MnHfSi2Se6 in #146, temperature: 300
functional: Boltzmann equation in r2SCAN+rVV10
mean relative phonon linewidth at 300 K (dispersion-corrected r2SCAN): 1.6 %
relative coherence contribution to the lattice thermal conductivity at 300 K (BTE, r2SCAN): 2.93 %

NiWSe2Cl2 in #156, temperature: 300
functional: Boltzmann equation in r2SCAN+rVV10
mean relative phonon linewidth at 300 K (dispersion-corrected r2SCAN): 0.6 %
relative coherence contribution to the lattice thermal conductivity at 300 K (BTE, r2SCAN): 0.48 %

Cs2Si2Te2S3 in #198, temperature: 300
functional: Boltzmann equation in r2SCAN+rVV10
mean relative phonon linewidth at 300 K (dispersion-corrected r2SCAN): 8.1 %